r²SCAN run on IrNiV in Cm, no. 8 finished: mean Bader effective charge Q_B of V = 1.23 e, mean Bader effective charge Q_B of Ni = -0.18 e, mean Bader effective charge Q_B of Ir = -1.05 e
r²SCAN run on CaY₇ in Fm-3m, no. 225 finished: mean Bader effective charge Q_B of Ca = 1.07 e, mean Bader effective charge Q_B of Y = -0.07 e